{"compound": "monoclinic NiGa2S4", "space_group": "#12", "method": "rVV10", "minimum distance from S to its nearest neighbors [Å]": 2.247, "longest S bond length in the first coordination shell [Å]": 2.433}
{"compound": "trigonal ZrTiNbN3", "space_group": "#149", "method": "HSE06 hybrid DFT", "enthalpy of formation [eV/atom]": -1.3}
{"compound": "tetragonal NbMo4Pt2Rh", "space_group": "#115", "method": "HSE06 hybrid DFT", "enthalpy of formation [eV/atom]": -0.3}
{"compound": "rhombohedral CoIr3Sb4Te4", "space_group": "#146", "system": "(0001) plane strained biaxially by +2.4%", "method": "HSE03", "theoretical minimum direct band gap [eV]": 1.225}
{"compound": "trigonal BaLaPd2P2", "space_group": "#164", "method": "r2SCAN+SOC", "mean density of states in a window of roughly ±0.2 eV centred on EF [states/eV per atom]": 0.247}
{"compound": "hexagonal SrPd2In", "space_group": "#194", "system": "under uniaxial strain of -1% in the [11-20] direction", "method": "r2SCAN meta-GGA", "remark": "without LO-TO splitting", "top zone-centre optical mode [1/cm]": 188}
{"compound": "tetragonal TiZrNi", "space_group": "#107", "method": "SevenNet-0 (machine-learned potential)", "min. optical phonon freq. at Γ (imag. as negative) [1/cm]": 92.33}
{"compound": "NiAuSn4", "space_group": "P4/mmm", "method": "r2SCAN meta-GGA", "ρλ product along [001] [10⁻¹⁶ Ω m²]": 11.45}
{"compound": "hexagonal PrAuPb", "space_group": "#186", "method": "optPBE-vdW", "theoretical bandgap [eV]": 0.0}
{"compound": "rhombohedral Bi2S2Se", "space_group": "#166", "method": "PET-MAD-S 1.6+D3(BJ) (machine-learned potential)", "incompressibility [GPa]": 36}
{"compound": "tetragonal Sc2TiMnAu8", "space_group": "#139", "method": "r2SCAN+rVV10", "magnetic moment [μ_B/atom]": 0.4}
{"compound": "tetragonal Na4H3F", "space_group": "#139", "method": "WC", "theoretical minimum direct band gap [eV]": 4.692}